Computed values

Within r²SCAN, Sr3Si5 [No. 189] is found to have an unscreened plasma frequency of 2.51 eV, a Fermi velocity vF (rms) of 4.27 ×10⁵ m/s, a ρ·λ of 35.8 ×10⁻¹⁶ Ω m², a smallest principal plasma frequency of 2.42 eV, a maximum plasma frequency of 2.68 eV and a resistivity–mean free path product along the best axis of 31.6 ×10⁻¹⁶ Ω m². CmCr2B6 [No. 71] was studied in r²SCAN, where its unscreened plasma frequency equals 3.78 eV, its Fermi velocity vF (rms) equals 3.93 ×10⁵ m/s, its ρ·λ equals 14.5 ×10⁻¹⁶ Ω m², its smallest principal plasma frequency equals 3.65 eV, its maximum plasma frequency equals 3.86 eV and its resistivity–mean free path product along the best axis equals 13.2 ×10⁻¹⁶ Ω m².